Calculated properties

Crystal & Symmetry & Method & Result \\
\hline
AgMgZnAlTe$_4$ & I$\bar{4}$ & r2SCAN+rVV10 & bulk modulus 47 GPa \\
Ag$_{15}$Cd$_8$InSi$_8$Se$_{24}$S$_8$ & P1 & HSEsol & energy of formation -0.5 eV per atom \\